DFT results

AlCV$_{2}$ (P6$_{3}$/mmc, no. 194), O in an interstitial position (O$_{\mathrm{i}}$), most stable site, O next to 3 Al and 2 V, O taken from O2 gas / r2SCAN+rVV10 on rescaled r2SCAN geometries (remark: not checked against measurements) / energy of solution ΔE$_{sol}$ (ZPE not included): -3.45 eV / heat of solution with the ZPE correction calculated in r2SCAN: -3.41 eV
CoSi$_{2}$ (Fm$\bar{3}$m, no. 225), Co-site Ca (CaCo) / PBEsol on r2SCAN geometries (remark: not checked against measurements) / defect formation energy of dissolved Ca, chemical potentials fixed by bulk Ca and bulk Co: 5.04 eV
NTi$_{2}$ (P4$_{2}$/mnm, no. 136), Ti-site Zr (ZrTi), rich limits set by the pure elements or spontaneous vacancies, ignoring other compounds / PBEsol on r2SCAN geometries (remark: not checked against measurements) / dissolution energy of Zr from bulk Zr (Ti-rich): 0.59 eV / dissolution energy of Zr from bulk Zr (N-rich): -1.62 eV
interstitial La in amorphous Ni$_{55}$W$_{45}$, relaxed from the largest voids, mean over sites / r²SCAN (remark: not checked against measurements; a learned potential made the glass) / solution energy relative to bulk La: 2.14 eV / saddle-point solution energy of the lowest-barrier hop vs. bulk La: 4.56 eV